First-principles data

- non-crystalline In-Zn oxide of metal composition In:Zn = 1:3, O atom (bonded to 1 In and 3 Zn; to 4 Zn without the defect; 3.83 Å from the defect) at an O vacancy holding one H (charge -1; as H on metal; the missing O was bonded to 3 In and 1 Zn; nearest metals Zn at 1.8 Å, In at 1.9 Å, Zn at 2.0 Å, In at 2.8 Å and In at 3.7 Å): LAK on r2SCAN geometries (remark: such values missed their lab check; a learned potential made the glass; it may ionize in a larger cell; metals trap two of the electrons, and in HSE06 such forms are almost never as stable as charge +1; includes a lasting rearrangement of the glass) quadrupole coupling C_Q of ¹⁷O 1.84 MHz
- monoclinic zirconia in P2₁/c, monoclinic, vanadium at the Zr position, net spin 1 μB at charge +2 and 0 μB at charge +1: HISS (remark: the same atoms are lower as another defect; such values missed their lab check) vertical emission energy if radiative (electron capture at charge +2) 3.81 eV
- single NH₃ molecule on freestanding single-layer h-BN with a 13-atom pore of the three rings around one B, its 9 edge atoms each terminated by one H, at the transition state for passing through: r2SCAN+rVV10 (remark: within the noise) harmonic wavenumber of the guest with the sheet held still (10th highest mode) 99 cm-1, harmonic wavenumber of the guest with the sheet held still (11th highest mode) 26 cm-1, imaginary wavenumber along the path with the sheet held still 84 cm-1
- molybdenum (Mo) in Im-3m, cubic, W_Mo–F_Mo pair (with F off-center), 108-site supercell, 4.29 Å apart, on lattice sites 5.23 Å apart, sharing 1 host neighbour, F beside 5 Mo: RPBE on rescaled r2SCAN geometries (remark: the same calculation in r2SCAN missed its lab check on indium's pairs in Cu and Ag; may include binding to the vacancy beside F) binding energy (positive if they attract) 0.001 eV
- reaction Ru(chd)(CO)3* → Ru(chd)(CO)2* + CO* on Al/Ru-terminated RuAl(110), chd: 1,3-cyclohexadiene: RPBE//rev-vdW-DF2 (remark: this method puts whole depositions too far uphill) reaction energy (each species adsorbed separately) -1.03 eV
- zincblende indium phosphide in F-43m, cubic, Rh_{In} center, charge +2, atom: In with 4 P at 2.55 to 2.65 Å, 4.1 Å from the defect: HSE06 ΔSCF on r2SCAN geometries (remark: such values missed their lab check, which had only other elements; one k-point can split like atoms by about 0.3 eV) core-level In 3d binding-energy shift (relative to the perfect crystal) 0.44 eV
- a-In–Ga–Zn–O with cation ratio In:Ga:Zn = 1:3:2, O atom (bonded to 2 Ga and 1 Zn; 2.79 Å from the defect) at an O vacancy (charge +2; the missing O was bonded to 2 Ga and 1 Zn; nearest metals Ga at 1.9 Å, Zn at 2.6 Å, Ga at 2.6 Å, Ga at 3.3 Å and Zn at 3.4 Å): r2SCAN meta-GGA (remark: not checked against measurements; a learned potential made the glass; without the cell's charged background, about 0.2 eV higher per unit of positive charge; with the core hole its sign may differ) initial-state O 1s binding-energy shift (relative to its element's mean in the defect-free film) -0.20 eV, initial-state O 1s binding-energy shift (relative to the same atom without the defect) -0.17 eV
- orthorhombic antimony selenide in Pnma, orthorhombic, Bi_{Se} center, on the 4c site with 3 Sb neighbours at a mean 2.87 Å: G₀W₀@r2SCAN + r2SCAN+rVV10 relaxation energies (remark: spin-orbit coupling matters here, and is left out; a lower state may be missing; not converged with the cell's size; not checked against measurements) transition level above valence band (+1/-1) 0.81 eV
- interstitial H in non-crystalline In-Mg oxide of metal ratio In:Mg = 5:1, 145-atom sample no. 4: HISS (remark: a learned potential made the glass; not checked against measurements) transition level below conduction band (+1/-1, between each charge's most stable site, counting only the hydride at -1) -0.90 eV, transition level below conduction band (+1/-1, between each charge's most stable site) -0.51 eV
- non-crystalline In-Zn oxide of metal composition In:Zn = 1:5, In atom (bonded to 5 O; 2.90 Å from the defect) at an O vacancy (charge +2; the missing O was bonded to 2 In and 2 Zn; nearest metals Zn at 2.0 Å, In at 2.4 Å, Zn at 2.6 Å, In at 2.9 Å and Zn at 3.3 Å): r2SCAN meta-GGA (remark: such values missed their lab check, which had only other elements; a learned potential made the glass) quadrupole coupling C_Q of ¹¹⁵In 209 MHz, field-gradient asymmetry η 0.47
- alpha-cristobalite SiO₂ (101) surface, single silanol coverage 4.9 /nm², reaction O-H* + Ni(dmamp)2 → O-Ni(dmamp)* + Hdmamp (first ligand exchange; dmamp = 1-dimethylamino-2-methyl-2-propoxo), 1.63 nm² cell: HSE06-D3(BJ)//r2SCAN+rVV10 (remark: r2SCAN+rVV10 missed its lab check on barriers; a higher saddle may lie on the way; a lower path may exist; a spin crossing wasn't calculated) activation barrier (from the adsorbed state) 0.24 eV, transition-state energy (relative to the separated reactants) -1.63 eV, reverse barrier (from the adsorbed products) 0.14 eV, overall barrier (largest rise from any state to a later one, desorption included) 1.18 eV
- Pt(CH₃)I(CO)₂ + HI → PtI₂(CO)₂ + CH₄ (gas-phase protonolysis): transition-state theory with Eckart tunneling on PBE0-D3(BJ)//ωB97X-D3(BJ) (remark: the same calculation in ωB97M-V missed its lab check on rates) log10 of the rate constant in cm³ molecule⁻¹ s⁻¹ (100 °C, high-pressure limit) -24.0, log10 of the rate constant in cm³ molecule⁻¹ s⁻¹ (200 °C, high-pressure limit) -21.8, log10 of the rate constant in cm³ molecule⁻¹ s⁻¹ (300 °C, high-pressure limit) -20.4, log10 of the rate constant in cm³ molecule⁻¹ s⁻¹ (400 °C, high-pressure limit) -19.4